Simulation summary

compound & symmetry & system & method & remark & result \\
\hline
GeSi2O6 & C2 & N_O center (site 3 of 3), 16.7% N doping & r2SCAN+D3(BJ) & - & total spin moment per cell 1 μB; largest atomic spin magnetic moment 0.581 μB \\
ordered Ga0.5Al1.5O3 & R3 & Si_Ga center, site fraction 1/4 & MACE-MPA-0 (machine-learned potential) & - & energy of substitution -0.77 eV \\
Sn2ZnNa6 & C2/m & (010)-oriented surface, d_slab = 8.2 Å & r²SCAN & - & density of electronic states g(E) within roughly 0.2 eV on either side of the Fermi level 0.361 states/eV per atom \\
B6N3As2P & P31m & - & GGA-PBE & - & K_0 191 GPa \\
Ge3Si & P-4m2 & (100) surface, 9.9 Å film, hydrogen-capped & DFT-LDA & - & EA 3.47 eV \\
ordered NaBr0.5Cl0.5 & P4/mmm & - & HSE & - & calculated band gap 5.90 eV \\
ordered In0.5Al0.5Se & - & atomically thin sheet & PBE+rVV10L & doubtful & EA 3.92 eV \\
Al3Sc4YN8 & Pm & - & GGA-PBEsol & - & m_e* 0.28 m_0 \\